DFT results

Compound	Symmetry	System	Theory	Remark	Result
BaAg2Ge2	I4/mmm	(100) surface plane, 9.1 Å film	DFT (LDA)	-	workfunction 3.92 eV
Cr6RuPd	Pm-3	-	DFT (r2SCAN)	-	electronic density of states near the Fermi level (within about 0.4 eV) 1.241 states/eV per atom
Hf3ZrTiN5	R3m	neutral zirconium vacancy (V_Zr), 40-atom cell	OFR2	-	electronic density of states near the Fermi level (within about 0.4 eV) 0.297 states/eV per atom
LiAg3Br4	I-42m	neutral Li vacancy, 32-atom cell	DFT (r2SCAN)	-	calculated widest gap in the density of states around E_F 2.204 eV; calculated HOMO-LUMO gap 0.000 eV
HfSe	I4_1md	(100) surface plane, 7.0 Å film	PET-MAD-S 1.6+D3(BJ) (machine-learned potential)	-	surface energy σ 1.64 J/m^2
MgZn5S5Se	R3m	neutral zinc self-interstitial (Zn_i), 36-atom cell	r2SCANh	-	calculated widest gap in the density of states around E_F 1.852 eV; calculated HOMO-LUMO gap 1.852 eV
BaLa4	I4/mmm	neutral barium self-interstitial (Ba_i), 25-atom cell	DFT-PBEsol	-	electronic density of states near the Fermi level (within about 0.4 eV) 1.408 states/eV per atom
In6GaP5As2	Cm	tellurium-for-arsenic substitution (Te_As) (site 1 of 2), 1 in 6	hybrid DFT (HSE06)	doubtful: it includes the strain energy of another functional's geometry	energy of substitution 1.01 eV